Calculated properties

| Compound | Symmetry | Functional | Result |
|---|---|---|---|
| ordered Hf1.5Ti0.5Zn | P4/mmm | DFT (r2SCAN) | states at Fermi level with spin-orbit coupling 0.63 per eV per atom; cohesive energy with spin-orbit coupling 4.43 eV/atom |
| Ti4VAu3 | P4/mmm | DFT (r2SCAN) | states at Fermi level with spin-orbit coupling 0.90 per eV per atom |
| LuCuSn | P63/mmc | DFT (r2SCAN) | states at Fermi level with spin-orbit coupling 0.31 per eV per atom |
| AuSbAs2 | R3m | DFT (r2SCAN) | states at Fermi level with spin-orbit coupling 0.40 per eV per atom |
| Y5FeAu2 | Pbam | DFT (r2SCAN) | states at Fermi level with spin-orbit coupling 0.81 per eV per atom |
| Y3Mg3Pt2Au | P-62m | DFT (r2SCAN) | states at Fermi level with spin-orbit coupling 0.77 per eV per atom |
| La2ScSnO | P4/mmm | DFT (r2SCAN) | states at Fermi level with spin-orbit coupling 0.50 per eV per atom |
| HfTi2PdN | P4/mmm | DFT (r2SCAN) | states at Fermi level with spin-orbit coupling 0.46 per eV per atom |
| Ru3Rh2Pt | C2/m | DFT (r2SCAN) | states at Fermi level with spin-orbit coupling 1.05 per eV per atom; cohesive energy with spin-orbit coupling 5.66 eV/atom |
| Mg3Ag2Sn | P4/mmm | DFT (r2SCAN) | states at Fermi level with spin-orbit coupling 0.31 per eV per atom |
| Ca2FePt3Si4 | P-4m2 | DFT (r2SCAN) | states at Fermi level with spin-orbit coupling 0.38 per eV per atom; cohesive energy with spin-orbit coupling 5.14 eV/atom |
| FeIrPt2 | Cmmm | DFT (r2SCAN) | states at Fermi level with spin-orbit coupling 0.79 per eV per atom; cohesive energy with spin-orbit coupling 5.48 eV/atom |
| NpFe4Al8 | I4/mmm | DFT (r2SCAN) | states at Fermi level with spin-orbit coupling 0.47 per eV per atom |
| La2Rh4Sn3 | Cmce | DFT (r2SCAN) | states at Fermi level with spin-orbit coupling 0.55 per eV per atom |
| Ca2AgAuBi2 | Pm | r2SCAN+rVV10 | states at Fermi level with spin-orbit coupling 0.08 per eV per atom |
| Ti4IrS8 | C2/m | DFT (r2SCAN) | states at Fermi level with spin-orbit coupling 0.48 per eV per atom; cohesive energy with spin-orbit coupling 5.11 eV/atom |
| La2RhPt3Zn4 | P-4m2 | DFT (r2SCAN) | states at Fermi level with spin-orbit coupling 0.46 per eV per atom; cohesive energy with spin-orbit coupling 4.24 eV/atom |
| ordered Ta0.75Nb0.25V2 | P3m1 | DFT (r2SCAN) | states at Fermi level with spin-orbit coupling 0.81 per eV per atom; cohesive energy with spin-orbit coupling 5.62 eV/atom |
| Y2Ni3AuSn4 | P-4m2 | DFT (r2SCAN) | states at Fermi level with spin-orbit coupling 0.42 per eV per atom |
| MgPd5Sb | P4/mmm | DFT (r2SCAN) | states at Fermi level with spin-orbit coupling 0.25 per eV per atom |
| SrLa3Y2Te6 | C2/m | r2SCAN+rVV10 | states at Fermi level with spin-orbit coupling 0.61 per eV per atom |
| Mg7Au2Ga | P3m1 | DFT (r2SCAN) | states at Fermi level with spin-orbit coupling 0.35 per eV per atom |
| Na5PoO6 | C2/m | DFT (r2SCAN) | states at Fermi level with spin-orbit coupling 0.50 per eV per atom |
| LaNb2Ir2 | I4/mmm | DFT (r2SCAN) | states at Fermi level with spin-orbit coupling 0.61 per eV per atom; cohesive energy with spin-orbit coupling 6.50 eV/atom |